DFT results

At the HSE06 level, Zr4InSnN2 (space group P-6m2) (remark: without LO-TO splitting) shows a highest phonon wavenumber at q = 0 (without LO–TO splitting) of 527 1/cm.

At the PET-MAD-S 1.6 (machine-learned potential) level, Rb2NaZnF6 (space group I4/mmm, tetragonal) (on the lattice of K2NaZnF6) (remark: without LO-TO splitting) shows a highest phonon wavenumber at q = 0 (without LO–TO splitting) of 500 1/cm.

According to SevenNet-0 (machine-learned potential), Ba2CeRuO6 (space group Fm-3m, cubic) (remark: without LO-TO splitting) has a highest phonon wavenumber at q = 0 (without LO–TO splitting) of 682 1/cm.

At the PET-OMAD-S (machine-learned potential) level, Sn6CSi3 (space group R3m, rhombohedral) (remark: without LO-TO splitting) shows a highest phonon wavenumber at q = 0 (without LO–TO splitting) of 704 1/cm.

According to MACE-MPA-0 (machine-learned potential), Na2InNbO4 (space group I-42m, tetragonal) (remark: doubtful: it relaxed to a cell whose proportions differ from the given one's by over 8%; without LO-TO splitting) has a highest phonon wavenumber at q = 0 (without LO–TO splitting) of 741 1/cm.

At the r²SCAN level, YGa3N4 (space group R3m, rhombohedral) (remark: without LO-TO splitting) shows a highest phonon wavenumber at q = 0 (without LO–TO splitting) of 739 1/cm.

At the HSE06 level, Pb3CdSe3Te (space group R3m, rhombohedral) (remark: without LO-TO splitting) shows a highest phonon wavenumber at q = 0 (without LO–TO splitting) of 151 1/cm.

According to GGA-PBEsol, Cs4AuCuAs2 (space group C2/m, monoclinic) (+1.5% uniaxial strain along [100], other dimensions held) (remark: without LO-TO splitting) has a highest phonon wavenumber at q = 0 (without LO–TO splitting) of 263 1/cm.